Simulation summary

When a surface O atom (bonded to H and Si, and to Hf of the adsorbate; level with the adsorbate-free surface's top heavy atom) beside the adsorbed product of the step O-Hf(NEt2)3* → O-Hf(NHEt)(NEt2)2* + CH2=CH2 (earlier: Hf(NEt2)4 binds at O-H and loses NEt2 as HNEt2) on (101) surface of α-cristobalite SiO₂ with a single-silanol density of 4.9 nm⁻² (coverage 0.61 × 10¹⁴ cm⁻²) is calculated with PBEsol ΔSCF on r2SCAN+rVV10 geometries (remark: its lab check passed, but had no case like this; the product may have lower forms), the O 1s core-level binding energy (CLBE, from the surface's pre-adsorption vacuum level, aligned to one measured peak) is 538.69 eV and the O 1s binding energy shift relative to the substrate peak is 0.75 eV.

We ran PBEsol ΔSCF on r2SCAN+rVV10 geometries on a surface O atom (bonded to 4 Al; 3.5 Å below the surface's top heavy atom; O-Al 1.83 to 2.13 Å; one of 5 alike) of hydroxylated (11̄02)-oriented α-Al₂O₃ slab with 4.1 singly coordinated and 4.1 bridging OH groups per nm² and found that its EB(O 1s) (E_vac = 0, calibrated to one experimental line) is 535.61 eV and its O 1s binding energy shift relative to the substrate peak is -0.26 eV.

When a surface O atom (bonded to 3 Hf, and to Al of the adsorbate; 1.3 Å below the adsorbate-free surface's top heavy atom) beside intact adsorbed AlMe2(OiPr) on surface-hydroxylated m-HfO₂(1̄11) (2.3 OH_t and 2.3 OH_br per nm²) (coverage 0.76 × 10¹⁴ cm⁻²) is calculated with HSE06 ΔSCF on r2SCAN+rVV10 geometries (remark: its lab check passed, but had no case like this), the O 1s core-level binding energy (CLBE, from the surface's pre-adsorption vacuum level, aligned to one measured peak) is 535.17 eV and the O 1s binding energy shift relative to the substrate peak is -0.02 eV.

When a surface O atom (bonded to H, and to B of the adsorbate; 1.6 Å above the adsorbate-free surface's top heavy atom) beside reacted BH3 (split into B (on Ir and O), 2 × H (on Ir) and OH (with O from the slab, with no bond to the surface)) on (111) surface of iridium with 25% of its fcc hollows occupied by oxygen in a 2×2 superstructure (coverage 0.98 × 10¹⁴ cm⁻²) is calculated with RPBE ΔSCF on r2SCAN+rVV10 geometries (remark: its lab check passed, but had no case like this; other products may be lower), the O 1s BE (vs. EF, one-point calibration to experiment) is 531.92 eV.